intermetallic MgLa12Al3 (P4/mmm); DFT-r2SCAN; electronic density of states near the Fermi level (within about 0.4 eV) 1.188 states/eV per atom
Y3IrO7 (yttrium iridium oxide) (Cmcm); DFT-r2SCAN; electronic density of states near the Fermi level (within about 0.4 eV) 0.228 states/eV per atom; spin polarisation near the Fermi level -82.02 %; maximum site-projected spin moment 0.997 μB
intermetallic Sc2PdCu (Fm-3m), neutral v_Pd center, supercell of 32 atoms; optB88-vdW; electronic density of states near the Fermi level (within about 0.4 eV) 0.837 states/eV per atom
ZrTi2PdO (zirconium titanium palladium oxide) (I4/mcm); vdW-DF-cx; electronic density of states near the Fermi level (within about 0.4 eV) 0.810 states/eV per atom
MgRh2BiO6 (magnesium rhodium bismuth oxide) (R3); r²SCAN+rVV10; electronic density of states near the Fermi level (within about 0.4 eV) 0.272 states/eV per atom
MgHf2C (magnesium hafnium carbide) (P6_3/mmc); AM05; electronic density of states near the Fermi level (within about 0.4 eV) 0.647 states/eV per atom
intermetallic SmCoIn5 (P4/mmm), neutral v_In center (12-fold site), supercell of 28 atoms; BEEF-vdW (remark: not the ground state); electronic density of states near the Fermi level (within about 0.4 eV) 1.298 states/eV per atom; spin polarisation near the Fermi level 58.52 %; net μ_spin per cell 23.17 μB; maximum site-projected spin moment 5.483 μB
intermetallic TiAl5 (Cmmm), neutral v_Ti center, supercell of 36 atoms; DFT-HSE06; electronic density of states near the Fermi level (within about 0.4 eV) 0.413 states/eV per atom
MgTiCu4In2 (P4/mmm), neutral In vacancy (site 1 of 2), 32-atom cell; DFT-HSE06; electronic density of states near the Fermi level (within about 0.4 eV) 0.306 states/eV per atom
intermetallic HfTi2In (P4/mmm); DFT-HSE06; electronic density of states near the Fermi level (within about 0.4 eV) 0.800 states/eV per atom
MoW2VSe5Te3 (Pm); DFT (LDA); electronic density of states near the Fermi level (within about 0.4 eV) 0.412 states/eV per atom
BaPt2As2 (I4/mmm), neutral Ba vacancy, 25-atom cell; HSEsol; electronic density of states near the Fermi level (within about 0.4 eV) 0.319 states/eV per atom